DFT results

r2SCAN-D4//ωB97X-D3(BJ) run on the gas-phase dissociative electron attachment e⁻ + AsOBr → AsBr⁻ + O (remark: not checked against measurements) finished: 0 K thermochemical limit for the reaction = 3.85 eV
r2SCAN-D4//ωB97X-D3(BJ) run on gas-phase DEA channel MoO2(NH2) + e⁻ → MoO2 + NH2⁻ (remark: not checked against measurements) finished: 0 K thermochemical limit for the reaction = 3.59 eV
B2GP-PLYP-D3(BJ)//ωB97X-D3(BJ) run on gas-phase dissociation SnH2Et → SnHEt + H (remark: not checked against measurements) finished: D_0 = 1.92 eV
PBEsol on HSE06 geometries run on hexagonal La2O3 (P-3m1, #164), O self-interstitial, charge -1, spin 1/2, about C2h symmetry, nucleus: La with 7 O at 2.27 to 2.80 Å, 4.89 Å from the atom with the most spin, mean of 4 alike (remark: this charge is never the stable one; the isotropic part lacks core polarization) finished: isotropic HFCC for lanthanum-139 = 3.62 MHz, b(¹³⁹La) (A∥ = a_iso + 2b) = 1.27 MHz